First-principles data

Sr2Ag17 in R-3m by r²SCAN → heat of formation -0.1 eV atom⁻¹
In3PuS6 in P21/m by r²SCAN → per-atom electron population of the occupied In(5s) states 0.9, occupied In 5s band center relative to the valence band maximum -6.66 eV, per-atom electron population of the occupied In(5p) states 1.5, per-atom electron population of the occupied Pu(6d) states 2.0, per-atom electron population of the occupied Pu(5f) states 5.3, occupied Pu 5f band center relative to the valence band maximum -0.83 eV